Calculated properties

Crystal & Symmetry & Case & Method & Remark & Result \\
\hline
Ge diffusion along the coincidence-site-lattice interface between Rh(111) and O-terminated α-quartz SiO2(0001) & - & matched at 13:4 surface cells, rotated by 13.9°, SiO2 strained by -1.5% and -1.5% & r²SCAN & this method missed its lab check; an idealized interface; metastable, as the host can rebuild around the defect & migration barrier of the Ge interstitial or interstitialcy (along [-101]) 1.33 eV; migration barrier of the Ge interstitial or interstitialcy (along [1-21]) 1.33 eV \\
TaF5* → TaF4* + F* on the Al-terminated Al3Ta(110) surface with 3.6 CH3CH(CH2)CH3/nm² preadsorbed & - & 1.4 nm² cell & harmonic transition-state theory on rev-vdW-DF2 & this method missed its lab check on clean surfaces' barriers; the layer rearranges into a higher form than its reference, and a lower one may exist; any barrier to entering the layer is left out; may be too fast, as any rise to the separated fragments isn't counted & log10 of the reaction probability per collision from the gas (300 °C, if the layer doesn't block it) 0.0 \\
AlN(0001) with 3/4 ML of F (1 ML = one per top-layer Al atom) & - & surface Al atom (bonded to 3 N, and to Cl of the adsorbate; 1.7 Å below the adsorbate-free surface's top heavy atom) beside reacted SiMe3Cl (split into C3H9Si (on F) and Cl (on Al)), coverage 1.00 per nm² & HSE06 ΔSCF on r2SCAN+rVV10 geometries & its lab check passed, but had no case like this; the slab has an unscreened polarization field; the slab's own field lowers the top's lines by roughly 0.55 eV against the substrate's; other products may be lower & core-level Al 2p3/2 binding-energy shift (relative to the substrate's own line) -0.10 eV \\
α-quartz SiO2 & - & Zr_Si-P_Si complex, charge 0, spin 1/2, about C1 symmetry, nucleus: Zr with 5 O at 1.92 to 2.76 Å, part of the defect, 3.15 Å from the atom with the most spin & DD-PBE0 on HSE06 geometries & this charge is never the stable one; the isotropic part lacks core polarization & axial ⁹¹Zr hyperfine coupling b (A∥ = a + 2b) 0.26 MHz \\
bare β-Ga2O3 (010) surface & - & Cl atom (bonded to Si, and to Ga of the surface) of intact adsorbed SiMe3Cl, coverage 0.73 per nm² & r2SCAN on r2SCAN+rVV10 geometries & the surface is metastable, as it has a lower form; at best metastable, as a reacted form is lower & Bader charge of Cl (ground state) -0.70 e; Bader charge of Cl (with the core hole, counting its charge) 0.00 e; adsorbate's gain of Bader electrons with the core hole (which overstates the charge transfer) 0.16 \\
an antiparallel bilayer of CdI2-type ZnCl2 in AbC CbA stacking & - & sites lettered from the bottom, anions in capitals & rev-vdW-DF2 & not checked against measurements & energy relative to AbC AcB stacking 45.85 meV per unit cell; interlayer spacing between the facing atomic planes 3.592 Å \\
intermediate of the gas-phase ligand exchange Ir(CH2CHCHCH2)Cp + AlCl3 → Ir(CH2CHCHCH2)Cl + AlCpCl2 & - & singlet, with both the old and the new bonds & ωB97X-D3(BJ) & - & entropy at 298 K and 1 bar relative to the separated reactants -168.0 J/(mol K); total Hirshfeld charge on the first reactant's atoms 0.23 e \\
ZrF* → Zr* + F* on Al-terminated D0₂₃-ZrAl3(110) & - & - & RPBE//rev-vdW-DF2 & - & activation barrier from the adsorbed reactant 1.51 eV \\
wurtzite GaN & - & Os_Ga defect, charge +2, spin 1/2, about Cs symmetry, nucleus: Os with 4 N at 1.88 to 1.96 Å, part of the defect and with the most spin & PBEsol on HSE06 geometries & transition-metal guests' couplings missed their lab check; much of the isotropic part may be the PAW potential's error; the PAW potential made test molecules' isotropic parts too large; the orbital term is left out, and may be large; the isotropic part lacks core polarization & isotropic ¹⁸⁹Os hyperfine coupling a -142 MHz \\
ordered Hf0.5Zr0.5O2 & Pc, No. 7 & C_O defect, on the O site with 1 Hf + 2 Zr neighbours at a mean 2.11 Å, net spin 0 μB at charge 0 and 1 μB at charge -1, in a metastable form at charge -1 & HISS & one charge is never the lowest (negative U); a lower electronic state was found; such values missed their lab check & relaxation energy (charge 0, from the geometry of charge -1) 1.48 eV \\
Co & P6_3/mmc, No. 194 & (0001) cleavage through a layer of substitutional La on Co sites, 4.78 La per nm² or 1 per 4 primitive cells of the plane, neutral cell, cut between atomic planes 1.98 Å apart & GGA-PBEsol & - & traction (at a rigid opening of 2.2 Å) 5.40 GPa \\
bilayer of SnSSe (Se-Sn-S from the bottom) on GaSe midway between AbbA BcA and AbbA CaB stacking & - & sites lettered from the bottom, anions in capitals, strained to a common lattice & HSE06-D3(BJ) on r2SCAN+rVV10 geometries & not checked against measurements & electrostatic potential step (vacuum above minus below) -339.0 mV \\
gaseous GaMe2(PH3) & - & name: dimethyl(phosphine)gallium & r2SCAN-D4//ωB97X-D3(BJ) & not checked against measurements & adiabatic electron affinity (the anion is in loosely held pieces) 0.65 eV; anion vertical detachment energy (the anion is in loosely held pieces) 1.31 eV \\
rock-salt MgO & - & Na_Mg-N_O complex, charge +1, spin 1/2, about Cs symmetry, nucleus: Na with 5 O at 2.20 to 2.23 Å and 1 N at 2.70 Å, part of the defect, 2.7 Å from the atom with the most spin & PBEsol on HSE06 geometries & this charge is never the stable one & quadrupole coupling eQVzz/h of ²³Na 5.35 MHz; net spin on the atom (in its Voronoi cell) 0.000 electrons \\
clean InP(110) surface after uptake of 2.7 I atoms/nm² & - & 1.47 nm² cell & r2SCAN+rVV10 & a rebuilt layer, which a real surface needn't reach & number of broken back bonds in the cell 4 \\
hydrogen interstitial (H_i) in amorphous In-Ge oxide with In:Ge = 5:1 & - & mean over sites & HSE06 (relaxed in HSE06) & a learned potential made the glass; not checked against measurements; leaves out levels buried in the valence band, so may be too shallow; some of its traps are shallow in r2SCAN, and may ionise in a larger cell & filled Kohn-Sham defect level relative to the conduction band minimum (charge -1, as a hydroxyl beside two trapped electrons) -1.07 eV \\
bilayer of BiTeCl (Te-Bi-Cl from the bottom) in AbC BaC stacking & - & sites lettered from the bottom, anions in capitals & LDA & not checked against measurements & valence band maximum relative to the vacuum above -6.912 eV; conduction band minimum relative to the vacuum above -5.811 eV \\
gaseous WOCl4(py) & - & name: tetrachlorooxo(pyridine)tungsten & ωB97M-V//ωB97X-D3(BJ) & - & change in the cation's energy on relaxing from the neutral's geometry -0.84 eV; change in the anion's energy on relaxing from the neutral's geometry -0.26 eV \\
amorphous InGaZnO4 & - & one Ne atom, at one cell's bottleneck, in a ring of 2 Ga, 2 In, 1 Zn and 5 O atoms, centred 1.46 Å from the nearest atom of the undisturbed glass, closest contact Ne to O 2.22 Å & rev-vdW-DF2 on r2SCAN+rVV10 geometries & not checked against measurements; a learned potential made the glass; bonds of the glass change; the top is approximate, as no saddle converged & barrier to permeation (highest point of the easiest path through the glass, relative to the free gas) 2.69 eV; barrier to diffusion (highest point of the easiest path through the glass, relative to the lowest site) 2.18 eV \\
P diffusion into the Si/Ti-terminated Ti5Si3(0001) surface & - & 2.1 P atoms/nm², from its most stable site up to 2.15 Å deep to that 2.15 to 4.3 Å deep & RPBE + harmonic transition-state theory on rescaled rev-vdW-DF2 geometries and vibrations & not checked against measurements & log10 of the rate constant in s⁻¹ (200 °C) -23.3; log10 of the rate constant in s⁻¹ (300 °C) -16.9; log10 of the rate constant in s⁻¹ (400 °C) -12.5 \\
MoBr4* + Si* → MoBr3* + SiBr* step on Si-terminated Mo3Si(110) bearing a Si precoverage of 8.9 atoms per nm² & - & 1.35 nm² cell & r2SCAN+rVV10//rev-vdW-DF2 & the same calculation in rev-vdW-DF2 missed its lab check on clean surfaces' barriers; only an estimate, as no saddle converged & energy of the transition state less that on the clean surface, both relative to the gas 1.40 eV \\
Cu diffusion along the coherent interface of Al(111) with Ti-terminated TiN(111) & - & matched at 1:1 surface cells, rotated by 0°, TiN strained by -5.6% and -5.6% & GGA-PBEsol & the same calculation in r2SCAN missed its lab check; an idealized interface & energy of the substitutional Cu above the most stable state of Cu there 0.00 eV; energy of the pair of substitutional Cu and a vacancy on Al sites above the most stable state of Cu there 0.80 eV \\
five-coordinate site of ScF3(100) & - & ligand transfer F* + In(CH3)3 → CH3* + InF(CH3)2, which hands CH3 to a top Sc atom (originally bonded to 5 F), 1.62 nm² cell & rev-vdW-DF2//r2SCAN+rVV10 & r2SCAN+rVV10 missed its lab check on barriers; no saddle was found; the product has a lower form & activation barrier (from the adsorbed state) 3.08 eV \\
BAs & F-43m & Fe on B's site at the As core of the 90° Shockley partial, Burgers vector 1/6⟨112⟩, line along ⟨110⟩, glide plane (111), core structure: glide set, with the double-period reconstruction, one defect per 13.5 Å of line & HSE06 on r2SCAN geometries & the same calculation in r2SCAN missed its lab check in Si; the core shifts or is rebuilt, so it depends on the defects' spacing; includes the potential of a charged line, which depends on the cell & binding energy to the dislocation (positive if they attract, Fermi level 0.13 eV above the valence band) 1.63 eV; binding energy to the dislocation (positive if they attract, Fermi level 0.89 eV above the valence band) 2.84 eV \\
amorphous In-Ga oxide (In:Ga = 2:1) & - & O atom (bonded to 3 In and 1 Ga; 3.79 Å from the defect) (the lower in coupling of 2 such) at interstitial H (charge +1; as a hydroxyl; nearest metals In at 2.5 Å, In at 2.6 Å, In at 2.8 Å, Ga at 2.8 Å and In at 3.1 Å) & HSE06 on r2SCAN geometries & such values missed their lab check; a learned potential made the glass; the sign means little, as η is near 1 & quadrupole coupling C_Q of ¹⁷O -1.85 MHz \\
monoclinic ZrO2 & P2_1/c, No. 14 & Pb_Zr defect, charge +1, spin 1/2, about C1 symmetry, nucleus: O with 1 Pb at 2.09 Å and 2 Zr at 2.09 to 2.14 Å, 2.73 Å from the atom with the most spin & HSE & - & net p spin on the atom (in its PAW sphere) 0.023 electrons \\
alpha-Al2O3 & R-3c & Cl on O's site next to Ga on Al's site, charge 0, spin 1/2, about C1 symmetry, nucleus: Cl with 3 Al at 2.13 to 2.23 Å and 1 Ga at 2.43 Å, part of the defect, 2.43 Å from the atom with the most spin & PBEsol on HSE06 geometries & this charge is never the stable one; the sign means little, as η is near 1 & quadrupole coupling eQVzz/h of ³⁵Cl 13.7 MHz \\
protonolysis reaction Ta(CH3)3Cl2(g) + CH3OH(g) → Ta(CH3O)(CH3)3Cl(g) + HCl(g) & - & - & transition-state theory with Eckart tunneling on PBE0-D3(BJ)//ωB97X-D3(BJ) & the same calculation in ωB97M-V missed its lab check on rates & log10 of the rate constant in cm³ molecule⁻¹ s⁻¹ (100 °C, high-pressure limit) -16.9; log10 of the rate constant in cm³ molecule⁻¹ s⁻¹ (200 °C, high-pressure limit) -16.2; log10 of the rate constant in cm³ molecule⁻¹ s⁻¹ (300 °C, high-pressure limit) -15.8; log10 of the rate constant in cm³ molecule⁻¹ s⁻¹ (400 °C, high-pressure limit) -15.4 \\
amorphous In-Ga-Zn-O (In:Ga:Zn = 5:1:3) & - & In atom (bonded to 6 O; to 5 O without the defect; 3.60 Å from the defect) at interstitial H (charge -1; as H on metal; nearest metals Zn at 1.7 Å, Zn at 1.9 Å, In at 2.3 Å, Ga at 2.4 Å and Zn at 3.1 Å) & LAK on r2SCAN geometries & such values missed their lab check, which had only other elements; a learned potential made the glass; usually not the lowest form at this charge & quadrupole coupling C_Q of ¹¹⁵In 144 MHz \\
Hf2Si2O5N2 (amorphous) & - & reaction Hf-O + NH3 → Hf-NH2 + H-O of one molecule with one Hf-O bond, at one 2.24 Å bond picked for a low transition state, with the attacked Hf bonded to 6 O, and the leaving O to 1 Si and 2 Hf at angles of 98° and 142° to the bond, in the product & r2SCAN+rVV10 & a learned potential made the glass; other bonds change too & Bader charge of the attacked Hf 2.62 e; Bader charge of the leaving O -1.49 e; Bader charge of the molecule's N -1.46 e; Bader charge of the transferred H 0.67 e \\
tetragonal SrTiO3 & I4/mcm, No. 140 & Os_Ti defect, charge +2, spin 1, about C1 symmetry, nucleus: Os with 6 O at 1.87 to 1.96 Å, part of the defect and with the most spin & PBEsol on HSE06 geometries & some of the distortion may be the host's own & net spin on the atom (in its Voronoi cell) 1.039 electrons \\
reconstructed a-HfO2 surface with F & - & recoil ejection of O from the surface, kick along the outward normal to the O atom, which has 2 O-Hf bonds to the surface and lies 2.49 Å below the highest atom, 1.19 nm² cell at 0 K, one trajectory after a recoil of 13.32 eV & r2SCAN molecular dynamics & a learned potential made the glass & gain in potential energy (at 4.33 fs) 1.49 eV; gain in potential energy (at 9.06 fs) 3.97 eV; gain in potential energy (at 13.57 fs) 6.36 eV; gain in potential energy (at 20.06 fs) 8.33 eV; gain in potential energy (at 27.84 fs) 9.36 eV; gain in potential energy (at 35.35 fs) 9.82 eV \\